First-principles data

Crystal; Space group; Case; Functional; Ionization energy [eV]
ScTaS4; P2/m; free-standing 2D crystal, number of layers: 3; r²SCAN+D3(BJ); 6.4